{"formula": "wurtzite gallium mononitride", "case": "point defect V_N, charge 0, spin 1/2, about Cs symmetry, nucleus: Ga with 4 N at 1.94 to 1.95 Å, 5.57 Å from the atom with the most spin, mean of 4 alike", "xc": "DD-PBE0 on HSE06 geometries", "remark": "the isotropic part lacks core polarization", "gallium-69 contact hyperfine constant [MHz]": 52.2, "b(⁶⁹Ga) (axial hf term, A∥ = a + 2b) [MHz]": 2.00}
{"formula": "zinc-blende GaP", "sg": "F-43m", "case": "vacancy of Ga, charge -2, spin 1/2, about C3v symmetry, nucleus: Ga with 4 P at 2.36 to 2.37 Å, 4.5 Å from the atom with the most spin, mean of 3 alike", "xc": "PBEsol on HSE06 geometries", "remark": "the isotropic part lacks core polarization", "gallium-69 contact hyperfine constant [MHz]": -8.18, "b(⁶⁹Ga) (axial hf term, A∥ = a + 2b) [MHz]": -0.25}
{"formula": "β-Ga2O3", "sg": "C2/m", "case": "Cu on Ga's site, charge 0, spin 1, on the Ga site with 6 O at a mean 2.00 Å, about Cs symmetry, nucleus: Ga with 6 O at 1.94 to 2.08 Å, 3.07 Å from the atom with the most spin, mean of 2 alike", "xc": "DD-PBE0 on HSE06 geometries", "remark": "the isotropic part lacks core polarization", "gallium-69 contact hyperfine constant [MHz]": -13.8, "b(⁶⁹Ga) (axial hf term, A∥ = a + 2b) [MHz]": 0.28}
{"formula": "InGaZnO4 (indium gallium zinc oxide)", "sg": "P2/m", "case": "point defect Co_Ga, Ga and Zn ordered in rows, charge 0, spin 2, about Cs symmetry, nucleus: Ga with 5 O at 1.88 to 2.10 Å, 3.08 Å from the atom with the most spin", "xc": "DFT-HSE06", "remark": "the isotropic part lacks core polarization", "gallium-69 contact hyperfine constant [MHz]": -7.93, "b(⁶⁹Ga) (axial hf term, A∥ = a + 2b) [MHz]": 0.46}
{"formula": "zinc-blende gallium monoarsenide", "sg": "F-43m", "case": "V_As-V_Ga associate, charge -1, spin 1/2, about Cs symmetry, nucleus: Ga with 4 As at 2.45 to 2.47 Å, 4.07 Å from the atom with the most spin", "xc": "DD-PBE0 on HSE06 geometries", "remark": "this charge is never the stable one; the isotropic part lacks core polarization", "gallium-69 contact hyperfine constant [MHz]": 79.5, "b(⁶⁹Ga) (axial hf term, A∥ = a + 2b) [MHz]": 5.07}